First-principles data

## Al2 Rh1 Ru3 Ti2 (P4/mmm, No. 123), Mn on the Rh site, 1 in 4
MACE-MPA-0 (machine-learned potential) results
substitution energy: 1.1 eV

## C4 Si3 Sn1 (P-43m, No. 215), N on the C site, 1 in 16
TPSS results
remark: doubtful: it includes the strain energy of another functional's geometry
substitution energy: 0.0 eV

## Hf1 S3 Se1 Zr1 (P3m1, No. 156), As on the S site (site 1 of 3), 1 in 12
PBE+D3(BJ) results
substitution energy: 2.7 eV

## Se2 Zr1 (P-3m1, No. 164), Cl on the Se site, under +0.75% of biaxial strain in the (0001) plane, 1 in 18
DFT (PBE) results
remark: doubtful: it includes the strain energy of another functional's geometry
substitution energy: -0.8 eV

## Hf3 S5 Se1 (P3m1, No. 156), As on the S site (site 1 of 5), 1 in 20
DFT (PBE) results
remark: doubtful: it includes the strain energy of another functional's geometry
substitution energy: 2.5 eV

## Br2 C1 O3 Pb2 (P4/mbm, No. 127), Te on the Br site (13-fold site), 1 in 8
MACE-MPA-0 (machine-learned potential) results
substitution energy: 1.8 eV

## Pb6 S3 Se1 Te2 (P2/m, No. 10), Sb on the Pb site (next to 4 S and 2 Te), 1 in 12
DFT (PBE) results
substitution energy: 1.3 eV

## H2 K1 O3 P1 Te1 (Cm, No. 8), Si on the P site, 1 in 4
SevenNet-l3i5 (machine-learned potential) results
substitution energy: -1.5 eV

## O1 Rb1 Tl1 (P4/nmm, No. 129), Cl on the O site, 1 in 8
PBE+D4 results
remark: doubtful: it includes the strain energy of another functional's geometry
substitution energy: -0.8 eV

## Nb2AlC MAX phase, N on the C site, 1 in 8
DFT (PBEsol) results
substitution energy: -1.1 eV

## In (Fm-3m, No. 225), substitutional Hg atom, 1 in 27
DFT (PBE) results
remark: doubtful: it includes the strain energy of another functional's geometry
substitution energy: -0.3 eV

## Mo1 Se1 Te1 (P-6m2, No. 187), vanadium on the Mo site (next to 6 Se), 1 in 8
optB88-vdW results
remark: doubtful: it includes the strain energy of another functional's geometry
substitution energy: -0.1 eV

## GaAlNP (Pmm2), Se substituting for P, 1 in 8
DFT-LDA results
remark: doubtful: it includes the strain energy of another functional's geometry
substitution energy: -0.3 eV

## Pt2 S3 Te1 (P3m1, No. 156), N on the S site (site 2 of 3), 1 in 12
PBE+D3(BJ) results
substitution energy: 3.6 eV

## Ba1 O6 Sr1 Ta2 (P4/mmm, No. 123), N on the O site (site 1 of 3), 1 in 24
r2SCAN+D3(BJ) results
remark: doubtful
substitution energy: 1.8 eV

## Ge2STe (Cm), In substituting for Ge (site 4 of 4), 1 in 16
DFT (PBEsol) results
substitution energy: -0.1 eV